Computed values

MACE-MPA-0 (machine-learned potential) gives ordered MgS₀.₇₅Te₀.₂₅ (P3m1) a volume of 25.8 Å³ per atom.
GGA-PBE gives Mg3 S2 Te1 (P3m1) a static dielectric constant of 7.6.
DFT-LDA predicts that Hf1 Nb1 Ni2 (P4/mmm) has a density of states at the Fermi level of 1.032 states/eV per atom.
r2SCAN+rVV10 predicts that In1 Sb1 Te3 (R3m) (remark: doubtful) has a density of states within about 0.2 eV of the Fermi level of 0.111 states/eV per atom.
GGA-PBE predicts that GeSi5C6 (P3m1) (at 6 GPa) has a change in volume of -2.723 %.
SevenNet-l3i5 (machine-learned potential) gives ordered AlAs₀.₄Sb₀.₆ (I4̄m2) ((001) plane strained biaxially by +1%) an energy relative to the unstrained cell of 1.141 meV/atom and a mean in-plane stress, positive in tension of 0.648 GPa.
GGA-PBE gives TiVCr2C2 (P4mm) (remark: doubtful: it includes the strain energy of another functional's geometry) a formation energy of -0.48 eV per atom.
PET-OMat-S (machine-learned potential) gives Ge4 Pb1 Se5 (I4/mmm) a lowest optical phonon at the zone centre (negative if imaginary) of -109.1 cm⁻¹.